DFT results

[HSEsol] Ru2Co3Ni (P3m1), (11-20) surface, 5.2 Å film (remark: doubtful: it includes the strain energy of another functional's geometry): surface formation energy = 2.59 J m-2
[LDA] BaCaZn (C2/m), (010) surface, 4.4 Å film (remark: doubtful: it includes the strain energy of another functional's geometry): surface formation energy = 0.82 J m-2
[PBEsol] CrIrAl₂ (110) surface (Fm3̄m, No. 225), 6.4 Å slab: surface formation energy = 2.01 J m-2
[PBEsol] Pt₂In₃ (0001) surface (P3̄m1, No. 164), 11.1 Å slab: surface formation energy = 1.02 J m-2
[PET-OMat-S (machine-learned potential)] MgPbSnS₃ (112̄0) surface (P3m1, No. 156), 7.9 Å slab: surface formation energy = 0.20 J m-2
[PBEsol] Cu₂ZnCl₄ (101) surface (I4̄2m, No. 121), 14.2 Å slab: surface formation energy = 0.10 J m-2
[HISS] ordered Cd₀.₈Zn₀.₂O (112̄0) surface (R3m, No. 160), 5.2 Å slab (remark: doubtful: it includes the strain energy of another functional's geometry): surface formation energy = 0.86 J m-2
[r2SCAN+SOC] YZrZn₂ (110) surface (P4/mmm, No. 123), 9.6 Å slab: surface formation energy = 1.32 J m-2